According to transition-state theory on rev-vdW-DF2//r²SCAN+rVV10, the etch step (*Si)3SiH + HF(g) + NH3(g) → (*Si)3SiF + H2(g) + NH3(g) (HF replacing H, with NH3 as the proton's relay) on Si(111) with one H bonded to every outermost Si atom (1.15 nm² surface cell) (remark: r2SCAN+rVV10 missed its lab check on barriers) has a log10 of the rate constant (s⁻¹) from the adsorbed state at 25 °C of -1.2, a log10 of the rate constant (s⁻¹) from the adsorbed state at 250 °C of 3.9 and a log10 of the rate constant (s⁻¹) from the adsorbed state at 600 °C of 6.6. According to transition-state theory on RPBE//r²SCAN+rVV10, the reaction PH2* → PH* + H* (decomposition of an adsorbed fragment; the group's H moves to a surface Ge atom that is two bonds from its site, and its P atom bonds to a surface Ge atom that is two bonds from its site) at the two atoms of one dimer (Ge-PH2 and Ge-H) on otherwise clean Si(001)-2×1, with its top layer of Ge (2.36 nm² cell) (remark: r2SCAN+rVV10 missed its lab check on barriers; a spin crossing wasn't calculated; a state with two lone dangling bonds may have a lower, spin-polarized form) has a log10 of k in 1/s for the activated step at a temperature of 400 °C of 3.0, a log10 of k in 1/s for the activated step at a temperature of 600 °C of 5.2, a log10 of k in 1/s for the activated step at a temperature of 800 °C of 6.6 and a log10 of k in 1/s for the activated step at a temperature of 1000 °C of 7.6. At the transition-state theory on r²SCAN+rVV10 level, the etch step (*NH)(*O)2SiF + HF(g) + HF(g) → (*O)2SiF2···*NH2 + HF(g) (HF adding across the Si-N back bond, with a second HF as the proton's relay; NH in place of one of the site's O neighbours) on hydroxylated α-cristobalite SiO2(101) surface with a single-silanol density of 4.9 OH/nm² (1.63 nm² surface cell) (remark: this method missed its lab check on barriers; the products lie above the transition state) shows a log10 of the rate constant (s⁻¹) from the adsorbed state at 25 °C of 2.9, a log10 of the rate constant (s⁻¹) from the adsorbed state at 250 °C of 6.7 and a log10 of the rate constant (s⁻¹) from the adsorbed state at 600 °C of 8.7.